{"formula": "Ba2 Bi1 O6 Ta1", "sg": "Pmm2, #25", "xc": "PBEsol", "remark": "doubtful", "mean electron effective mass [electron masses]": 1.13}
{"formula": "Ag1 Br7 K2", "sg": "I4/mmm, #139", "xc": "r2SCAN", "mean electron effective mass [electron masses]": 0.20}
{"formula": "Ba3CdO4", "sg": "Amm2", "xc": "r2SCAN", "mean electron effective mass [electron masses]": 0.28}
{"formula": "C20H16Br2", "sg": "P-1, #2", "case": "external pressure of 1.5 GPa", "xc": "r2SCAN+D3(BJ)", "mean electron effective mass [electron masses]": 1.31}
{"formula": "Cd3 Hg2 S8 Zn3", "sg": "P3m1, #156", "xc": "GLLB-SC", "mean electron effective mass [electron masses]": 0.15}
{"formula": "Ni1 Os2 Pd1 Sn4 Ta4", "sg": "I-4, #82", "case": "(001) plane strained biaxially by -1.5%", "xc": "PBEsol", "mean electron effective mass [electron masses]": 0.61}
{"formula": "K2NaLaF6", "sg": "I4/m", "case": "+0.75% biaxial strain in the (001) plane", "xc": "HSE06", "mean electron effective mass [electron masses]": 0.57}
{"formula": "ZnTiN2", "sg": "P3m1", "xc": "TASK", "mean electron effective mass [electron masses]": 1.72}
{"formula": "Ba4 Ca1 Te5", "sg": "R-3m, #166", "xc": "PBEsol", "mean electron effective mass [electron masses]": 0.35}
{"formula": "C6H5FN2", "sg": "P-1, #2", "xc": "LDA", "remark": "doubtful", "mean electron effective mass [electron masses]": 5.51}
{"formula": "F30 O6 S7", "sg": "R-3, #148", "xc": "r2SCAN", "mean electron effective mass [electron masses]": 2.35}
{"formula": "Cl2 Hg1 Pb2 S2", "sg": "C2/m, #12", "xc": "r2SCAN", "mean electron effective mass [electron masses]": 0.56}
{"formula": "Ag1 Ba1 N1", "sg": "C2/c, #15", "xc": "PBEsol", "remark": "doubtful: the gap is so narrow that the bands may be inverted", "mean electron effective mass [electron masses]": 0.22}
{"formula": "Sr2GeO2Te2", "sg": "C2/m", "case": "at 1.5 GPa", "xc": "PBEsol", "mean electron effective mass [electron masses]": 1.53}
{"formula": "SrCaZnS3", "sg": "Cmcm", "xc": "HLE16", "mean electron effective mass [electron masses]": 0.60}
{"formula": "monoclinic CBr4", "case": "external pressure of 2 GPa", "xc": "HSE06+D3(BJ)", "mean electron effective mass [electron masses]": 1.77}